r2SCAN+U predicts that lutetium nickelate perovskite (P2_1/c) has a shear modulus of 92 GPa and a Young's modulus of 239 GPa.
HSE predicts that triclinic ZnInGa2AsS4 (P1) has a calculated least direct gap of 2.72 eV and a calculated band gap with spin-orbit coupling of 2.69 eV.
r2SCAN+U+V predicts that trigonal Li2VS2 (P-3m1) (element: V) has a mean U by linear response in r2SCAN of 5.56 eV and a mean V to the ligands by linear response in r2SCAN of 0.42 eV.
r²SCAN gives orthorhombic SrLuCuS3 (Cmcm) an energy of formation of -1.92 eV per atom.
r²SCAN predicts that triclinic InGeF7 (P-1) has a density of 4.76 g/cm³ and a cohesive energy of 4.07 eV/atom.
HSE gives rhombohedral ZnW6O12 (R-3) a calculated least direct gap of 2.09 eV.
r²SCAN gives tetragonal Ta8Re4Au3 (I4/mmm) a volume of 16.8 Å³ per atom.
r2SCAN+rVV10 gives triclinic MgHg2Cd8ReS12 (P1) a density of 5.33 g/cm³, an energy above competing phases of 190 meV/atom, a cohesive energy of 3.03 eV/atom and a states at Fermi level of 0.11 per eV per atom.
r²SCAN gives tetragonal PdCu6Au5(106) surface (P4/mmm) a work function of 4.94 eV.
HSE predicts that SrCaScTaO6 (Pc) has a calculated band gap of 5.34 eV.
r²SCAN gives hexagonal La2Os3Rh (P6_3/mmc) a volume of 19.2 Å³ per atom.
HSE predicts that BeAl10Si5C4N12 (P3m1) has a calculated band gap of 4.31 eV.
r²SCAN gives rhombohedral La15Al16O48 (R32) (remark: the magnetic order is undecided) a largest atomic moment of 0.09 μB, a magnetisation of 0.03 T, a size of the spin polarisation at Fermi level of 49 % and a lead of parallel spins over the best other order of 1 meV per magnetic atom.
r²SCAN predicts that orthorhombic FeNi2Pt3 (Cmmm) has a net moment of 1.06 μB per atom.
r2SCAN+U predicts that rhombohedral LaGaO3 (R-3c) has a calculated band gap of 4.44 eV. Experiment gives LaGaO3 (orthorhombic perovskite, Pnma) a band gap of 4.4 eV.
the study of a defect (r2SCAN, against HSE06's band edges, with one trapped carrier's self-interaction removed) gives N on O's site in Y2AgAuO4 (P-6m2) a defect's formation energy in mid-gap, under the growth that favours it of 4.53 eV.